Simulation summary

Formula	Space group	System	Theory	Remark	Relative permittivity ε_r (electronic contribution, averaged over directions)	Mean long-wavelength refractive index	measured
Zn4Se2STe	Cm, #8	-	DFT-PBEsol	doubtful	7.496	2.738	-
B3 BeTe	-	+6.75% shear strain between [110] and [001]	r2SCAN+D3(BJ)-ATM	-	6.917	2.630	unstrained BeTe (F-43m): refractive index = 2.65 (at 589 nm); unstrained BeTe (zinc blende, F-43m): electronic permittivity = 7 (298 K, infrared reflection)
YAsS2	Cm, #8	-	DFT-PBEsol	doubtful	7.819	2.796	-
Ir4Bi4TeSe3	R3	-	DFT-PBEsol	doubtful	25.89	5.088	-